Calculations on MnFeNi2 in Pmmm (+1.12% shear strain between [001] and [010]) with MEAM (force field) yield a strain energy of 0.354 meV atom⁻¹ and a shear stress of 0.874 GPa.
With PBE+D3(BJ), we obtain for NbS4Ti in P-6m2 a mean atomic volume of 18 A^3/atom.
With DFT (PBE), we obtain for In3P2Sb in C222 a density of 4.948 g/cc, an average nearest-neighbor distance of 2.641 Å, an a-axis length of 6.178 Å, a lattice constant b of 18.51 Å and a lattice parameter c of 6.199 Å.
Calculations on manganese(II) metasilicate in R-3 with MS2 yield a net spin moment of 0.0 Bohr magnetons per atom.
With rev-vdW-DF2, we obtain for Ga2IP in P3m1 an E_f of -0.2 eV/atom.
Calculations on a two-dimensional structure of AgBiCl4 (uniaxial strain ε_xx = +1%, x ∥ shortest lattice vector) with DFT (PBEsol) yield an a-axis length of 4.010 Å, a lattice constant b of 7.004 Å, an average nearest-neighbor distance of 2.695 Å, a thickness between the outermost atoms of 3.190 Å, a minimum distance from Bi to its nearest neighbors of 2.682 Å and a first-shell Bi bond distance (max.) of 2.747 Å.
With r2SCAN meta-GGA, we obtain for Ge2LuMgY in Cmmm a N(E) within ~0.2 eV of E_F of 0.231 states/eV per atom.
With r2SCAN meta-GGA, we obtain for CsCdI3 in Pm-3m a density of 4.848 g/cc, an average nearest-neighbor distance of 3.241 Å, an a-axis length of 5.985 Å and a ⟨d_NN⟩ (I site, 2-fold coordination) of 2.993 Å.
With r2SCAN meta-GGA, we obtain for a two-dimensional structure of I2Te2Y an E_f of -1.2 eV/atom.
Calculations on AgMo in Cmmm with DFT (PBEsol) yield an E_f of 0.5 eV/atom.
Calculations on GeSiO4 in P21 (+2% uniaxial strain along [100]) with DFT (PBE) yield a first-shell O bond distance (max.) of 1.768 Å and an average lateral strain of -0.091 %.
With CHGNet 0.3.0 (machine-learned potential), we obtain for monoclinic NaOH in P21/m (+0.75% biaxial strain in the (010) plane) (remark: doubtful) a strain energy of 0.172 meV atom⁻¹ and an average in-plane stress (tensile positive) of 0.300 GPa.
Calculations on BiGeSbTe4 in I-4m2 with r2SCAN meta-GGA (remark: doubtful: it includes the strain energy of another functional's geometry) yield an E_f of 0.0 eV/atom.
Calculations on InSb3Se2Te4 in Pm with PBE+D3(BJ) yield a theoretical electronic band gap of 0.0 eV.
With DFT (PBEsol), we obtain for CGe3PbSi3 in Pmm2 (-1% biaxial strain parallel to (100)) a mean atomic volume of 19 A^3/atom.
Calculations on ordered K0.5Na0.5TaSe3 in P4/mmm with DFT (PBEsol) (remark: without LO-TO splitting) yield a top zone-centre optical mode of 259 cm⁻¹.